We ran r2SCAN meta-GGA on Ti2P [P-62m] and found that its electrical resistivity at 300 K is 170.4 μΩ cm.

When SrGa3 [R-3m] is calculated with r2SCAN meta-GGA, the electrical resistivity at 300 K is 32.1 μΩ cm.

We ran r2SCAN meta-GGA on Sc2CdGa3 [P3m1] and found that its electrical resistivity at 300 K is 50.8 μΩ cm.

We ran DFT (PBEsol) on HfPtAgCu [I-4m2] (using the HfPtPdCu cell parameters) and found that its electrical resistivity at 300 K is 26.0 μΩ cm.

When Zr2SnN [R3m] (using the Ti2SnN cell parameters) is calculated with DFT (PBEsol), the electrical resistivity at 300 K is 9.2 μΩ cm.

When Ni2CuIn [P4/mmm] is calculated with r2SCAN meta-GGA, the electrical resistivity at 300 K is 7.7 μΩ cm.

When ZnSc3Ru2 [P4/mmm] is calculated with DFT (PBEsol), the electrical resistivity at 300 K is 11.8 μΩ cm.

When CoPtSi4 [P4/mmm] is calculated with DFT (PBEsol), the electrical resistivity at 300 K is 14.0 μΩ cm.

We ran r2SCAN meta-GGA on LaCuZnGa2 [I-4m2] and found that its electrical resistivity at 300 K is 16.1 μΩ cm.

When TiCu2Zn [Fm-3m] is calculated with r2SCAN meta-GGA, the electrical resistivity at 300 K is 16.5 μΩ cm.

We ran DFT (PBEsol) on AlB2-type ZrB2 [P6/mmm] and found that its electrical resistivity at 300 K is 4.8 μΩ cm. Measurements on it find a resistivity of 9.2 μΩ cm (hexagonal).

We ran r2SCAN meta-GGA on HfTi3 [Cmcm] and found that its electrical resistivity at 300 K is 53.8 μΩ cm.